DFT results

At the r²SCAN+DMFT at 600 K with no U on the anions level, CuTi3O [Cmcm] shows a ∫σ_DMFT(ω)dω/∫σ_band(ω)dω for ħω below 0.5 eV of 95 %, a light transmittance τv (metal film, thickness 10 nm, DMFT) of 24 %, a share of incident solar energy absorbed by a flat surface in DMFT of 43.2 %, a DMFT-calculated linear absorption coefficient for 5000 nm light of 25.9 per μm, a DMFT-calculated reflectivity R at λ = 5000 nm of 83 % and a PM-phase bandgap Eg in the DMFT calculation of optical spectra of 0.0 eV.
Measurements on TiN (Fm-3m) find a band gap of 0 eV (rock-salt (B1), a metal, no gap). At the r²SCAN+DMFT at 600 K with no U on the anions level, rock-salt titanium nitride shows a ∫σ_DMFT(ω)dω/∫σ_band(ω)dω for ħω below 0.5 eV of 89 %, a visible light transmittance of a 10 nm film (DMFT) of 70.9 %, a fraction of incident solar energy absorbed by the flat metal surface in DMFT of 25 %, a DMFT-calculated linear absorption coefficient for 633 nm light of 57.3 per μm, a DMFT-calculated reflectivity R at λ = 633 nm of 82 % and a PM-phase bandgap Eg in the DMFT calculation of optical spectra of 0.0 eV.
According to r²SCAN+DMFT at 600 K with no U on the anions, MgTi3N4 [Cmmm] has a ∫σ_DMFT(ω)dω/∫σ_band(ω)dω for ħω below 0.5 eV of 90 %, a light transmittance τv (metal film, thickness 10 nm, DMFT) of 75 %, a share of incident solar energy absorbed by a flat surface in DMFT of 49.7 %, a DMFT-calculated linear absorption coefficient for 5000 nm light of 50.4 per μm, a DMFT-calculated reflectivity R at λ = 5000 nm of 96 % and a PM-phase bandgap Eg in the DMFT calculation of optical spectra of 0.0 eV.
At the r²SCAN+DMFT at 600 K with no U on the anions level, CuTi4O2 [Cmcm] shows a ∫σ_DMFT(ω)dω/∫σ_band(ω)dω for ħω below 0.5 eV of 97 %, a light transmittance τv (metal film, thickness 10 nm, DMFT) of 24 %, a share of incident solar energy absorbed by a flat surface in DMFT of 42 %, a DMFT-calculated linear absorption coefficient for 5000 nm light of 26.4 per μm, a DMFT-calculated reflectivity R at λ = 5000 nm of 84 % and a PM-phase bandgap Eg in the DMFT calculation of optical spectra of 0.0 eV.